Ni3Rh3GeAs3 in No. 187 by r²SCAN -> density 8.59 g/cm³, energy above competing phases 48 meV/atom, cohesive energy 4.66 eV/atom, states at Fermi level 0.44 per eV per atom
Rb4Ba4TiNb2WO15(O2) in No. 1 by r²SCAN -> bulk modulus 50 GPa
GdCu2O4 in No. 15 by r2SCAN+U -> largest atomic moment 6.89 μB, magnetisation 0.00 T, lead of parallel spins over the best other order -1 meV per magnetic atom
CrTiNb10Te16 in No. 6 by r²SCAN (remark: the magnetic order is undecided) -> largest atomic moment 3.12 μB, magnetisation 0.04 T, size of the spin polarisation at Fermi level 18 %, lead of parallel spins over the best other order 0.0 meV per magnetic atom
Cs3Sc8Th3S16 in No. 166 by GGA-PBEsol -> density 4.67 g/cm³, energy above competing phases 47 meV/atom, states at Fermi level 0.41 per eV per atom
LaY2AuO6 in No. 2 by r²SCAN -> energy of formation -2.96 eV/atom
Sc3SbS6 in No. 148 by r2SCAN+rVV10 -> volume 22.1 Å³/atom
Al4TaN5 in No. 156, (01-11)-oriented surface by r²SCAN (remark: may be polar) -> surface energy 2.09 J/m2